Simulation summary

Within HSE12s, FeTa₇ in Im3̄m, no. 229 is found to have a DOS within ~0.2 eV of E_F of 0.968 states/eV per atom. Within r2SCAN meta-GGA, CoPb₂TeO₆ in R3̄, no. 148 (+2.4% uniaxial strain along [0001]) is found to have a total magnetic moment per atom of 0.30 μ_B/atom. Within DFT (PBEsol), GaMo₃Nb₃Ge in R3, no. 146 is found to have a compression modulus of 218 GPa. Sc₄PSeS₂ in P2/m, no. 10 was studied in r2SCAN meta-GGA, where its ΔE_f equals -1.98 eV atom⁻¹.